Simulation summary

DFT-r2SCAN run on La2Rh3Sn5(110) surface in Ibam, outermost layer a half-occupied layer of Rh, subsurface Sn finished: mean of the two principal surface stresses (tension positive) = 0.4 N/m
r2SCAN+rVV10 run on As3Ga4Sb(100) surface in P-43m, outermost layer a half-occupied layer of SbAs, subsurface 2 Ga finished: mean of the two principal surface stresses (tension positive) = 1.4 N/m
DFT-r2SCAN run on Al2Ca6O(001) surface in C2/m, outermost layer Ca, subsurface Al finished: mean of the two principal surface stresses (tension positive) = 0.5 N/m
DFT-r2SCAN run on Ge4NiPt3Y2(112) surface in P-4m2, outermost layer PtGe, subsurface Y2NiPtGe2 finished: mean of the two principal surface stresses (tension positive) = 2.0 N/m
DFT-r2SCAN run on hcp technetium(0001) surface in P63/mmc, outermost layer Tc, subsurface Tc finished: mean of the two principal surface stresses (tension positive) = 2.8 N/m
DFT-r2SCAN run on Ti4ZnGa3 in Fmmm, (111) surface, ending in half a plane of Zn over Ti finished: mean of the two principal surface stresses (tension positive) = 1.8 N/m
r2SCAN+rVV10 run on HgCdTe2 in P3m1, (11-20) surface, ending in HgCdTe2 over HgCdTe2 finished: mean of the two principal surface stresses (tension positive) = 0.3 N/m
DFT-r2SCAN run on NiPdSi2(011) surface in P21/m, outermost layer 2 Si, subsurface NiPd finished: mean of the two principal surface stresses (tension positive) = -0.4 N/m
DFT-r2SCAN run on Ge2Ir2La(101) surface in P4/nmm, outermost layer a half-occupied layer of La, subsurface IrGe finished: mean of the two principal surface stresses (tension positive) = 2.3 N/m
r2SCAN+rVV10 run on Ba5P9(100) surface in Fdd2, outermost layer P, subsurface P, P and P finished: mean of the two principal surface stresses (tension positive) = 0.4 N/m
DFT-r2SCAN run on Cd2Gd(10-10) surface in P6/mmm, outermost layer Cd, subsurface Gd finished: mean of the two principal surface stresses (tension positive) = 0.9 N/m
DFT-r2SCAN run on GaZr2(100) surface in I4/mcm, outermost layer Zr, subsurface Ga finished: mean of the two principal surface stresses (tension positive) = -0.3 N/m
DFT-r2SCAN run on Y5In3 in P63/mcm, (0001) surface, ending in half a plane of Y over Y3In3 finished: mean of the two principal surface stresses (tension positive) = 0.2 N/m
DFT-r2SCAN run on Hf3N4Zr(10-10) surface in P63/mmc, outermost layer Zr (out of Hf2ZrN2), subsurface 2 N (out of Hf2N4), 2 Hf (out of Hf2ZrN2), ZrN2 (out of Hf2ZrN2), Hf2N2 (out of Hf2N4), Hf2N2 (out of Hf2ZrN2) and Hf2ZrN2 finished: mean of the two principal surface stresses (tension positive) = 2.1 N/m
DFT-r2SCAN run on AlGe6Nd2(001) surface in C2/m, outermost layer 4 Ge, subsurface Al finished: mean of the two principal surface stresses (tension positive) = 1.4 N/m
DFT-r2SCAN run on BaAg2 in P6/mmm, (0001) surface, ending in half a plane of Ba over 2 Ag finished: mean of the two principal surface stresses (tension positive) = 0.3 N/m
DFT-r2SCAN run on Co3Mn4(10-11) surface in R-3, outermost layer a half-occupied layer of Mn, subsurface Mn and Co finished: mean of the two principal surface stresses (tension positive) = 0.5 N/m
DFT-r2SCAN run on AlGeSc(010) surface in Cmcm, outermost layer Sc, subsurface Ge finished: mean of the two principal surface stresses (tension positive) = 0.5 N/m
r2SCAN+rVV10 run on CsScSe5U(010) surface in Cmcm, outermost layer 2 Se, subsurface Cs finished: mean of the two principal surface stresses (tension positive) = 0.1 N/m
DFT-r2SCAN run on C4GaTi8(001) surface in I4/m, outermost layer C4GaTi8, subsurface C4GaTi8 finished: mean of the two principal surface stresses (tension positive) = 0.9 N/m
r2SCAN+rVV10 run on GaTeY2(111) surface in Cmcm, outermost layer YGa, subsurface Y finished: mean of the two principal surface stresses (tension positive) = 1.1 N/m
r2SCAN+rVV10 run on Ge7SnTe8(11-20) surface in R3m, outermost layer a half-occupied layer of Ge4Te4, subsurface SnGe3Te4 finished: mean of the two principal surface stresses (tension positive) = 0.2 N/m
DFT-r2SCAN run on Cu4Si(110) surface in I4/m, outermost layer a half-occupied layer of Si, subsurface Cu finished: mean of the two principal surface stresses (tension positive) = 1.3 N/m
DFT-r2SCAN run on BiO6TaTi(0001) surface in P-31c, outermost layer a half-occupied layer of Bi, subsurface 3 O finished: mean of the two principal surface stresses (tension positive) = -0.9 N/m
DFT-r2SCAN run on Ga3PdRu2(010) surface in Cmmm, outermost layer Ga, subsurface Ru finished: mean of the two principal surface stresses (tension positive) = 3.8 N/m
r2SCAN+rVV10 run on antiperovskite Ba3OSn(111) surface, outermost layer a half-occupied layer of O, subsurface Ba3Sn finished: mean of the two principal surface stresses (tension positive) = 0.0 N/m
DFT-r2SCAN run on BiIn6(10-10) surface in R-3, outermost layer In, subsurface In and In finished: mean of the two principal surface stresses (tension positive) = -0.1 N/m
DFT-r2SCAN run on orthorhombic zirconium ruthenium phosphide(001) surface, outermost layer Ru, subsurface P finished: mean of the two principal surface stresses (tension positive) = 1.8 N/m
DFT-r2SCAN run on OTi3Zn(130) surface in Cmcm, outermost layer Zn, subsurface 3 Ti finished: mean of the two principal surface stresses (tension positive) = 1.9 N/m
DFT-r2SCAN run on NbO4Zr(100) surface in I41md, outermost layer O, subsurface ZrNbO2 finished: mean of the two principal surface stresses (tension positive) = 1.1 N/m
DFT-r2SCAN run on C2Cr6N(0001) surface in P-31m, outermost layer a half-occupied layer of N, subsurface 2 Cr finished: mean of the two principal surface stresses (tension positive) = -1.5 N/m
r2SCAN+rVV10 run on Ba2O(101) surface in P4/nmm, outermost layer Ba, subsurface O finished: mean of the two principal surface stresses (tension positive) = 0.6 N/m